DFT results

Ni(CH2CHCH2)Cp adsorbed on Al-terminated Ni2Al3(10-11) / r2SCAN+rVV10//rev-vdW-DF2 (remark: the same calculation in rev-vdW-DF2 missed its lab check) / formation energy (against Ni(CH2CHCH2)Cp(g)): -1.26 eV / formation energy (against Ni(s), CH4(g) and H2(g)): 9.64 eV
Cl diffusion along the Cu(111)/Si-terminated 3C-SiC(111) coincidence interface, matched at 13:9 surface cells, rotated by 13.9°, SiC strained by -1.4% and -1.4% / GGA-PBEsol (remark: the same calculation in r2SCAN missed its lab check; an idealized interface) / activation energy including any defect formation (along [-101]): 2.62 eV / activation energy including any defect formation (along [1-21]): 2.62 eV / activation energy in the easiest direction minus the bulk's: 1.02 eV / activation energy in the easiest direction minus the bulk's, plus the segregation energy: -0.31 eV